DFT results

Antisite silicon on the carbon sublattice paired with oxygen in an interstitial position in 4H-carborundum in P6₃mc (4H structure, net charge -2, Cs-symmetric geometry) was studied in RPBE at r2SCAN's lattice, where its average distance between the defect O atom and 2 neighboring Si atoms equals 1.769 angstrom.
the gas-phase dissociative electron attachment e⁻ + In(NMe2)3 → In(NMe2)2⁻ + NMe2 was studied in B2GP-PLYP-D3(BJ)//ωB97X-D3(BJ) (remark: not checked against measurements), where its thermochemical reaction threshold ΔE(0 K) equals 0.34 eV.
an isolated slab with 6 metal-atom layers built from bulk ferroelectric Pca21 Hf₀.₅Zr₀.₅O₂ in the (011) orientation (polar axis: c, ordering: alternate Hf/Zr planes, supercell: 1×2, O²⁻ transferred from negative to positive face: 1 per 75 Å²) was studied in r2SCAN on r2SCAN+rVV10 geometries (remark: not checked against measurements), where its surface energy γ (mean of both faces) equals 1.63 J/m2, its energy difference E − E_m (m: bulk monoclinic P21/c phase) equals 689.3 meV per cation, its bulk energy of the parent phase with respect to monoclinic P21/c bulk equals 54.6 meV per cation, its reaction energy per pair of charges placed on the surfaces, relative to the clean slab (negative if favourable) equals -2.166 eV and its difference in vacuum energy level, positively poled face minus negatively poled face equals 0.28 eV.
Within ωB97X-D3(BJ), gaseous PdBr⁺ (triplet, cation of: palladium monobromide) is found to have a charge on the Pd atom from Hirshfeld population analysis (HPA) of 0.79 e, a charge on the Br atom from Hirshfeld population analysis (HPA) of 0.21 e, a Hirshfeld atomic spin population of palladium of 1.06 and a Hirshfeld atomic spin population of bromine of 0.94.